Simulation summary

Crystal; Case; Functional; Remark; Maxwellian-averaged ionization rate coefficient at an electron temperature of 2 eV [m³/s]; Maxwellian-averaged ionization rate coefficient at an electron temperature of 3 eV [m³/s]; Maxwellian-averaged ionization rate coefficient at an electron temperature of 5 eV [m³/s]; Maxwellian-averaged ionization rate coefficient at an electron temperature of 10 eV [m³/s]
gaseous Mo(NtBu)Cl; name: (tert-butylimido)chloromolybdenum; binary-encounter-Bethe (BEB) theory on Hartree-Fock orbitals with an ωB97M-V threshold; "not checked against measurements; Hartree-Fock's electronic state may differ from DFT's"; 5.7e-16; 4.2e-15; 2.6e-14; 1.4e-13
gaseous CoCl(NH2); name: amidochlorocobalt; binary-encounter-Bethe (BEB) theory on Hartree-Fock orbitals with an ωB97M-V threshold; "not checked against measurements; Hartree-Fock's electronic state may differ from DFT's"; 2.1e-16; 1.8e-15; 1.2e-14; 6e-14
gaseous (CF3)2CO; name: hexafluoroacetone; binary-encounter-Bethe (BEB) theory on Hartree-Fock orbitals with an ωB97M-V threshold; not checked against measurements; 2.5e-17; 3.3e-16; 3.7e-15; 3.4e-14
gaseous CBrI2; name: bromodiiodomethyl radical; binary-encounter-Bethe (BEB) theory on Hartree-Fock orbitals with an ωB97M-V threshold; not checked against measurements; 8.3e-16; 5.6e-15; 3.1e-14; 1.4e-13